DFT results

| Compound | Space group | System | Theory | Result |
|---|---|---|---|---|
| LaRhP | I41md | -2.4% strain along [110], no Poisson relaxation | r2SCAN+rVV10 | density of states within about 0.2 eV of the Fermi level 0.498 states/eV per atom; energy relative to the unstrained cell 6.849 meV/atom; uniaxial stress, positive in tension -4.687 GPa |
| Zr3SiS | Cmcm | - | HSE12 | density of states within about 0.2 eV of the Fermi level 0.243 states/eV per atom |
| LaScNi2Sn2 | P-3m1 | - | r2SCAN+SOC | density of states within about 0.2 eV of the Fermi level 0.428 states/eV per atom |
| LaP2O4I | P4/mmm | - | HLE17 | density of states within about 0.2 eV of the Fermi level 0.332 states/eV per atom |
| CuAl3 | C2/m | - | HSE12s+SOC | density of states within about 0.2 eV of the Fermi level 0.298 states/eV per atom; mean Fermi velocity 12.63 10⁵ m/s |
| Zr2TaNbGe2 | Immm | under biaxial strain of +1.5% in the (001) plane | HSE06 | density of states within about 0.2 eV of the Fermi level 0.372 states/eV per atom; energy relative to the unstrained cell 8.461 meV/atom; mean in-plane stress, positive in tension 4.758 GPa |
| SrZnSb | P63/mmc | - | r2SCAN+rVV10 | density of states within about 0.2 eV of the Fermi level 0.447 states/eV per atom |
| ε-Co3N | - | - | WC | density of states within about 0.2 eV of the Fermi level 1.231 states/eV per atom; spin polarisation near the Fermi level -46.57 %; largest spin moment on one atom 0.912 μB |
| NiBi2 | C2/m | uniaxial strain ε = +1.6% along [001] | HISS | density of states within about 0.2 eV of the Fermi level 0.345 states/eV per atom; energy relative to the unstrained cell 1.198 meV/atom; uniaxial stress, positive in tension 1.030 GPa |
| TaMo7 | I4/mmm | - | WC | density of states within about 0.2 eV of the Fermi level 0.556 states/eV per atom |
| NaCl-type ZnS | - | - | LDA | density of states within about 0.2 eV of the Fermi level 0.256 states/eV per atom; mean Fermi velocity 3.925 10⁵ m/s |
| Mg3Rh2Au | Cmmm | - | AM05 | density of states within about 0.2 eV of the Fermi level 0.243 states/eV per atom |